DFT results

According to r2SCAN+rVV10, La6As3Te2Se [C2/m] has a selenium 4p density of states at the Fermi energy per eV per selenium atom of 0.060.